r²SCAN run on In-Zn-O in the amorphous phase (In:Zn at. ratio 1:5), Zn atom (bonded to 4 O; 2.75 Å from the defect) at interstitial H (charge -1; as a hydroxyl; nearest metals Zn at 2.5 Å, Zn at 2.5 Å, Zn at 2.6 Å, Zn at 2.7 Å and In at 2.9 Å) (remark: such values missed their lab check; a learned potential made the glass; it may ionize in a larger cell; metals trap two of the electrons, and in HSE06 such forms are almost never as stable as charge +1; includes a lasting rearrangement of the glass) finished: C_Q (e²qQ/h) of ⁶⁷Zn = 11.6 MHz, quadrupolar asymmetry parameter η_Q = 0.12
LAK on r²SCAN geometries run on In-Zn-O in the amorphous phase (In:Zn at. ratio 5:1), Zn atom (bonded to 4 O; to 5 O without the defect; 2.25 Å from the defect) at interstitial H (charge -1; as a hydroxyl; nearest metals Zn at 2.2 Å, In at 2.4 Å, In at 2.5 Å, In at 2.7 Å and In at 3.1 Å) (remark: such values missed their lab check; a learned potential made the glass; the structure isn't a minimum in HSE06; it may ionize in a larger cell; metals trap two of the electrons, and in HSE06 such forms are almost never as stable as charge +1; includes a lasting rearrangement of the glass) finished: C_Q (e²qQ/h) of ⁶⁷Zn = 28.3 MHz